DFT results

At the LC-ωPBE-D3(BJ)/SMD//B3LYP-D4 level, the aqueous oxidation of the Si-Si bond of Si(OH)F-Si on an edge of a ten-atom cage cut from silicon and capped with H, as on a (100) face (a cluster model of silicon) by HO2⁻ (3 further explicit waters, etchant at 1 mol/L, multistep oxidation) (remark: this method missed its lab check; the change with temperature is unreliable; rough, as its top isn't a saddle) shows a log10 k (Eyring, per bond, k in s⁻¹, 80 °C, 1 M etchant) of 7.0.

At the r2SCAN-D4/SMD//B3LYP-D4 level, the breaking of the Si-O bond in a cluster model of SiO<sub>2</sub>, Si(OH)<sub>3</sub>-OSiH<sub>3</sub>, on reaction with HF<sub>2</sub>⁻ in the aqueous phase (no further explicit waters, etchant at 1 mol/L, associative path) (remark: this method missed its lab check; the change with temperature is unreliable; with so few waters the separated reactants lie too high, so the etchant seems too reactive) shows a log10 k (Eyring, per bond, k in s⁻¹, 80 °C, 1 M etchant) of 7.3.